DFT results

| Formula | Space group | Theory | Result |
|---|---|---|---|
| Sc4TiCo5 intermetallic | P4/mmm, tetragonal | DFT-r2SCAN | interband ε2 (3 eV) 19; interband ε2 (5 eV) 9.8 |
| Sc5NS4 | I4/m, tetragonal | DFT-r2SCAN | interband ε2 (0.5 eV) 42; interband ε2 (0.75 eV) 24; interband ε2 (1 eV) 14; interband ε2 (1.25 eV) 9.8; interband ε2 (1.5 eV) 5.7; interband ε2 (2 eV) 3.3 |